Al7Co6Y7 (space group P4/mbm, no. 127); r2SCAN; electrons per atom (filled shells, Y 4d) 2.2; band centre from the Fermi level (filled shells, Y 4d) -2.08 eV; electrons per atom (filled shells, Co 3d) 7.9; band centre from the Fermi level (filled shells, Co 3d) -1.69 eV; electrons per atom (filled shells, Al 3p) 2.3; band centre from the Fermi level (filled shells, Al 3p) -2.50 eV
Sc2GeP (space group Cmcm, no. 63); r2SCAN; electrons per atom (filled shells, P 3p) 4.1; band centre from the Fermi level (filled shells, P 3p) -2.90 eV
Bi2Ni2TiMg (space group I-42d, no. 122); r2SCAN; electrons per atom (filled shells, Ti 3d) 2.9; band centre from the valence band top (filled shells, Ti 3d) -1.96 eV; electrons per atom (filled shells, Ni 3d) 9.0; band centre from the valence band top (filled shells, Ni 3d) -2.27 eV; electrons per atom (filled shells, Bi 6s) 1.7; band centre from the valence band top (filled shells, Bi 6s) -11.81 eV
Ag4SrGe2 (space group Cmmm, no. 65); r2SCAN; electrons per atom (filled shells, Ag 4d) 9.8; band centre from the Fermi level (filled shells, Ag 4d) -4.91 eV; electrons per atom (filled shells, Ge 4s) 1.6; band centre from the Fermi level (filled shells, Ge 4s) -8.66 eV; electrons per atom (filled shells, Ge 4p) 3.4; band centre from the Fermi level (filled shells, Ge 4p) -2.81 eV
SrLaReN4 (space group P21/m); r2SCAN; electrons per atom (filled shells, La 5d) 1.4; band centre from the valence band top (filled shells, La 5d) -2.21 eV; electrons per atom (filled shells, La 4f) 0.2; band centre from the valence band top (filled shells, La 4f) -1.17 eV; electrons per atom (filled shells, Re 5d) 4.2; band centre from the valence band top (filled shells, Re 5d) -3.92 eV
PI3 (space group P63, no. 173); r2SCAN+rVV10; electrons per atom (filled shells, P 3p) 3.0; electrons per atom (filled shells, I 5p) 5.1; band centre from the valence band top (filled shells, I 5p) -1.63 eV
PbGaO4B (space group Pnma, no. 62); r2SCAN; electrons per atom (filled shells, Ga 4p) 0.8; band centre from the valence band top (filled shells, Ga 4p) -4.31 eV; electrons per atom (filled shells, B 2p) 1.1; band centre from the valence band top (filled shells, B 2p) -4.54 eV; electrons per atom (filled shells, O 2p) 4.9; band centre from the valence band top (filled shells, O 2p) -2.90 eV
GaNiY2Ge5 (space group Amm2, no. 38); r2SCAN; electrons per atom (filled shells, Y 4d) 2.2; band centre from the Fermi level (filled shells, Y 4d) -2.57 eV; electrons per atom (filled shells, Ni 3d) 8.9; band centre from the Fermi level (filled shells, Ni 3d) -2.13 eV; electrons per atom (filled shells, Ga 4s) 1.1; band centre from the Fermi level (filled shells, Ga 4s) -6.48 eV
SnCoZr (space group P-62m, no. 189); r2SCAN; electrons per atom (filled shells, Sn 5p) 3.0; band centre from the Fermi level (filled shells, Sn 5p) -3.46 eV
HI8 (space group P-1, no. 2); r2SCAN+rVV10; electrons per atom (filled shells, H 1s) 0.7; band centre from the Fermi level (filled shells, H 1s) -5.84 eV; electrons per atom (filled shells, I 5p) 5.0; band centre from the Fermi level (filled shells, I 5p) -2.26 eV
Pd5Mg4Ca (space group P4/mmm, no. 123); r2SCAN; electrons per atom (filled shells, Pd 4d) 9.7; band centre from the Fermi level (filled shells, Pd 4d) -3.11 eV
PbLi2KF8 (space group P-1, no. 2); r2SCAN; electrons per atom (filled shells, K 3p) 6.0; band centre from the valence band top (filled shells, K 3p) -9.32 eV; electrons per atom (filled shells, Pb 6s) 0.8; band centre from the valence band top (filled shells, Pb 6s) -6.44 eV; electrons per atom (filled shells, Pb 6p) 0.7; band centre from the valence band top (filled shells, Pb 6p) -3.28 eV